Simulation summary

| compound | space group | system | functional | a [Å] | b [Å] | lattice parameter c [Å] | crystal density [g cm⁻³] | mean nearest-neighbor separation [Å] | shortest bond length from Te to its first coordination sphere [Å] |
|---|---|---|---|---|---|---|---|---|---|
| monoclinic InSiTe2S | C2, monoclinic | at 1 GPa | r2SCAN+D3(BJ) | 6.783 | 11.63 | 6.920 | 5.234 | 2.400 | 2.505 |